Computed values

| formula | space group | method | B$_0$ [GPa] | experimental value |
|---|---|---|---|---|
| Ni$_2$Mn$_2$Cr$_2$O$_9$ | P-3c1 | r2SCAN+U | 224 | - |
| Hf$_2$TiSnB$_4$ | P-6m2 | DFT (r2SCAN) | 193 | - |
| Sr3UO6 | P21/c | DFT (r2SCAN) | 102 | - |
| La$_6$Al$_{14}$Sn$_{20}$Sb$_{19}$ | P-3m1 | DFT (r2SCAN) | 50 | - |
| In3O4 | Fd-3m | r2SCAN+rVV10 | 147 | - |
| Mg3Sn | Pm-3m | DFT (r2SCAN) | 48 | - |
| Pa$_2$Fe$_3$Co | P6$_3$/mmc | DFT (r2SCAN) | 128 | - |
| β-Mo$_2$N | - | DFT (r2SCAN) | 319 | Mo2N (phase not stated): bulk modulus = 301 GPa |
| KCaWReO$_8$ | P2/c | DFT (r2SCAN) | 47 | - |
| Tl2Ta4O11 | C2/c | DFT (r2SCAN) | 182 | - |
| AgCuIn$_2$S$_4$ | I-4 | DFT (r2SCAN) | 66 | - |
| PtTe$_6$ | R-3 | r2SCAN+rVV10 | 62 | - |
| ordered Sn$_{0.5}$Ge$_{0.5}$C$_3$ | P6$_3$mc | DFT (PBEsol) | 49 | - |
| pyrochlore Pr$_2$Sn$_2$O$_7$ | - | r2SCAN+rVV10 | 183 | - |
| GdCuO$_2$ | R-3m | DFT (r2SCAN) | 123 | - |
| MoB$_4$ | Immm | DFT (r2SCAN) | 288 | - |